Q: What does DD-RSH-CAM give for a Ge dopant on an In site in InAlP2 [P-4m2, tetragonal]?
A: The closest germanium–phosphorus distance, charge state 0 is 2.44 angstrom, the off-center displacement of Ge (charge state 0) is 0.01 angstrom, the closest germanium–phosphorus distance, charge state -1 is 2.51 angstrom and the off-center displacement of Ge (charge state -1) is 0.02 angstrom.